Calculations on Co3Cm5NbO13 in P2_1, no. 4 with r2SCAN+U yield a volume per atom of 12.8 Å³/atom.
Calculations on KFePtO4 (100) in P2/c, no. 13 with r2SCAN+U yield an ionization potential (IP) of 2.10 eV.
Calculations on wurtzite AlSb in P63mc with r2SCAN meta-GGA yield a density of 4.19 g cm⁻³, an energy relative to competing phases of 8 meV atom⁻¹ and a cohesive energy Ec of 3.33 eV per atom. When AlSb (F-43m) is measured, the cohesive energy is 652 kJ/mol (heats of formation). When AlSb (cubic, F-43m) is measured, the density is 4.26 g/cm³ (298 K).
With r2SCAN meta-GGA, we obtain for Ba5ZrNb3O13 in I4mm (spin-orbit: if heavy) a line resistivity at 8 nm linewidth and 300 K (square cross-section, r2SCAN with any spin-orbit coupling correction) of 29.8 μΩ cm.